## Ba3PbCa4Te8 (I4/mmm)
DFT-PBEsol results
excess enthalpy over a mechanical mixture of P4/mmm BaCaTe2 and P4/mmm PbCaTe2: 6.590 meV/atom
hole effective mass mh* harmonically averaged over directions: 0.375 m₀